[r2SCAN with spin–orbit coupling] monoclinic AgZnAsS3 (space group Cc, No. 9), electrons: absolute Seebeck coefficient S(T = 600 K) at doping level N = 1e+18 cm⁻³ = -683 μV/K, absolute Seebeck coefficient S(T = 600 K) at doping level N = 1e+19 cm⁻³ = -486 μV/K, absolute Seebeck coefficient S(T = 600 K) at doping level N = 1e+20 cm⁻³ = -297 μV/K, absolute Seebeck coefficient S(T = 600 K) at doping level N = 1e+21 cm⁻³ = -132 μV/K
[r2SCAN] cubic TiFeIrAl (space group F-43m, No. 216), at a temperature of 300 K: median free path of the heat carriers = 91 nm, median speed of heat-carrying phonons = 3.3 km s⁻¹, median lifetime of heat-carrying phonons = 22 ps
[r2SCAN] rhombohedral Fe3ZnC (space group R-3m, No. 166): average on-site harmonic force constant for iron = 190 N/m, average on-site harmonic force constant for zinc = 90 N/m, average on-site harmonic force constant for carbon = 318 N/m
[r2SCAN+rVV10] Ga2TeSe2 (space group I41md), at 300 K: lattice thermal conductivity κ_L = 3.1 W/m-K, lattice contribution to thermal conductivity in the isotopically pure limit = 3.1 W/m-K, lattice thermal conductivity at a grain size of 100 nm = 1.6 W/m-K, thermal diffusivity α (lattice only) = 2.2 mm²/s, isochoric heat capacity per unit volume = 1.39 MJ/(m³ K), heat-capacity-weighted anharmonic phonon linewidth as a percentage of frequency = 1.1
[r2SCAN+rVV10] monoclinic K2MgZn2Se4 (space group C2/m, No. 12): one-dimensional r.m.s. amplitude of vibration of potassium atoms at 298 K = 0.142 Å, one-dimensional r.m.s. amplitude of vibration of magnesium atoms at 298 K = 0.161 Å, one-dimensional r.m.s. amplitude of vibration of zinc atoms at 298 K = 0.127 Å, one-dimensional r.m.s. amplitude of vibration of selenium atoms at 298 K = 0.113 Å
[r2SCAN+rVV10] Ba2MgGa2As4 (space group C2/m), at 300 K: intragrain lattice thermal conductivity along a for a grain size of 100 nm = 0.73 W/m-K, phonon thermal conductivity in the b direction inside one 100 nm grain = 1.5 W/m-K, single-grain lattice thermal conductivity κ_l (c axis, 100 nm grain) = 0.75 W/m-K
[r2SCAN] orthorhombic TaO(PO4) (space group Pnma, No. 62): K = 162 GPa
[HSE06 with spin–orbit coupling] monoclinic BaPt2S4 (space group P2_1/m, No. 11), electrons: absolute Seebeck coefficient S(T = 300 K) at doping level N = 1e+18 cm⁻³ = -557 μV/K, absolute Seebeck coefficient S(T = 300 K) at doping level N = 1e+19 cm⁻³ = -359 μV/K, absolute Seebeck coefficient S(T = 300 K) at doping level N = 1e+20 cm⁻³ = -166 μV/K, absolute Seebeck coefficient S(T = 300 K) at doping level N = 1e+21 cm⁻³ = -31 μV/K
[r2SCAN] Na3Sn2ClF6 (space group R-3c): Na c-axis RMS displacement at 298 K = 0.159 Å, root-mean-square displacement of sodium perpendicular to the c axis at 298 K = 0.136 Å, Sn c-axis RMS displacement at 298 K = 0.129 Å, root-mean-square displacement of tin perpendicular to the c axis at 298 K = 0.141 Å, Cl c-axis RMS displacement at 298 K = 0.149 Å, root-mean-square displacement of chlorine perpendicular to the c axis at 298 K = 0.215 Å
[r2SCAN+rVV10] rock-salt RbH (space group Fm-3m): vibrational free energy at 50 K = 59 meV/atom, vibrational free energy at 100 K = 53 meV/atom, vibrational free energy at 200 K = 32 meV/atom, vibrational free energy at 298 K = 4 meV/atom, vibrational free energy at 600 K = -118 meV/atom, vibrational free energy at 1000 K = -336 meV/atom
[r2SCAN with spin–orbit coupling] rhombohedral CdZnTe2 (space group R3m, No. 160): conductivity-to-relaxation-time ratio (undoped, a direction, 600 K) = 0.00016 ×10¹⁸ per Ω m s, conductivity-to-relaxation-time ratio (undoped, a direction, 900 K) = 0.0080 ×10¹⁸ per Ω m s, undoped electrical conductivity over relaxation time along the c axis at 600 K = 0.00011 ×10¹⁸ per Ω m s, undoped electrical conductivity over relaxation time along the c axis at 900 K = 0.0056 ×10¹⁸ per Ω m s
[r2SCAN with spin–orbit coupling] InTeSe3 (space group P21/m), electrons (remark: The undoped crystal's own electrons and holes change the coefficient by 10 μV/K or more up to 10²⁰ per cm³ at 300 K, up to 10²⁰ at 600 K and up to 10²¹ at 900 K, and the second set's often at heavier doping and lower temperature too. Those values, of which some even have their sign reversed, hang on the overlap, and on giving electrons and holes the same relaxation time. r2SCAN can close a real gap. HSE06 gives these bands no gap): absolute Seebeck coefficient S(T = 300 K) at doping level N = 1e+18 cm⁻³ = 4 μV/K, absolute Seebeck coefficient S(T = 300 K) at doping level N = 1e+19 cm⁻³ = 3 μV/K, absolute Seebeck coefficient S(T = 300 K) at doping level N = 1e+20 cm⁻³ = 2 μV/K, absolute Seebeck coefficient S(T = 300 K) at doping level N = 1e+21 cm⁻³ = -6 μV/K